Computed values

Formula & Space group & Case & Method & Remark & Result \\
\hline
rhombohedral Cu$_{3}$PtO$_{6}$ & R3 & - & r2SCAN meta-GGA & - & rms displacement along one axis at 0 K (Cu) 0.037 Å; rms displacement along one axis at 0 K (Pt) 0.026 Å; rms displacement along one axis at 0 K (O) 0.053 Å \\
monoclinic Bi$_{12}$MnO$_{20}$ & C2 & - & r²SCAN+U & - & rms displacement at 298 K (Bi, a) 0.098 Å; rms displacement at 298 K (Bi, b) 0.096 Å; rms displacement at 298 K (Bi, c) 0.097 Å; rms displacement at 298 K (Mn, a) 0.093 Å; rms displacement at 298 K (Mn, b) 0.088 Å; rms displacement at 298 K (Mn, c) 0.086 Å \\
romarchite (SnO) & - & Y–Y defect pair (YSn–YSn) & HSE06 hybrid DFT & - & binding energy (positive if they attract) (Y_Sn(+1) + Y_Sn(+1) + 2 e⁻ → Y_Sn–Y_Sn(0)) 0.78 eV \\
beta-LaSc$_{3}$(BO$_{3}$)$_{4}$ & R32 & conduction-band electrons & HSE06+SOC & The electrons are so heavy that they may hop rather than move in bands, which the calculation assumes & highest power factor over relaxation time (300 K) 14 ×10¹⁰ W/(m K² s); highest power factor over relaxation time (600 K) 17 ×10¹⁰ W/(m K² s); highest power factor over relaxation time (900 K) 17 ×10¹⁰ W/(m K² s) \\
BaCo2N2 & I4/mcm & - & r²SCAN+SOC & - & orbital moments (spins along b, Co) 0.029 μB; orbital moments (spins along c, Co) 0.020 μB \\
triclinic C$_{20}$H$_{16}$ & P$\bar{1}$ & - & r²SCAN+rVV10 & - & mean Bader charge (C) -0.03 e; mean Bader charge (H) 0.04 e \\
tetragonal CrMnPt$_{14}$ & P4/mmm & - & r²SCAN+SOC & - & magnetic anisotropy constant -0.56 MJ/m³; magnetic anisotropy energy -0.42 meV per magnetic atom \\
monoclinic Ag$_{2}$In$_{2}$TeSe$_{3}$ & C2 & Gd on the Ag site (GdAg), growth conditions most conducive to defect formation & r²SCAN+rVV10 with HSE06 band edges & further charges may be stable & formation energy with Fermi level at valence band top (charge +2) 0.71 eV; formation energy with Fermi level at valence band top (charge +1) 1.59 eV; formation energy with Fermi level at valence band top (charge 0) 2.50 eV \\